| crystal | symmetry | system | functional | remark | calculated bandgap [eV] |
|---|---|---|---|---|---|
| β-strontium carbodiimide | - | (101̄0) slab, 6.8 Å thick film | DFT-PBEsol | - | 1.94 |
| Sn3Sb2As | I4/mmm | (110) surface, 12.0 Å film | HSE12 | - | 0.00 |
| ordered Ga₀.₅Al₀.₅N | Pna2₁, #33 | (010) slab, 9.4 Å thick film | DFT-r2SCAN | - | 2.87 |
| Ti2Co7 | - | (001) film, about 12 Å thick | DFT-r2SCAN | doubtful | 0.00 |